Computed values

PBEsol ΔSCF on r2SCAN geometries run on m-hafnium(IV) oxide, H_i–Ti_Hf center, charge +1, atom: Hf with 7 O at 2.06 to 2.21 Å and 1 H at 2.46 Å, 2.5 Å from the defect (remark: such values missed their lab check, which had only other elements; the frozen core may make Hf's shifts 10 to 20% too large) finished: core-level Hf 4f binding-energy shift (relative to the perfect crystal) = 0.39 eV